DFT results

formula  case  method  remark  result
AlMe3 adsorbed on Si(111), with one OH on each top Si atom  coverage 0.87 × 10¹⁴ cm⁻², molecular state  ωB97M-V//r²SCAN+rVV10  not checked against measurements; an idealized termination  adsorption energy relative to ½ Al2Me6 -0.63 eV
atomic P on the Al(111) surface  2.0 P atoms/nm², most stable site  r²SCAN+rVV10 on rescaled rev-vdW-DF2 geometries  the same calculation in rev-vdW-DF2 missed its lab check on pure metals  E_ads(P) vs. PH3(g) − 3/2 H2(g) (exothermic if < 0) -0.94 eV